DFT results

| crystal | theory | remark | ΔE of reaction with adsorbates at infinite separation [eV] |
|---|---|---|---|
| AlH(CH3)2Cl* → AlH(CH3)2* + Cl* on Al/Co-terminated CoAl(110) | optB88-vdW//rev-vdW-DF2 | this method puts whole depositions too far uphill | -0.47 |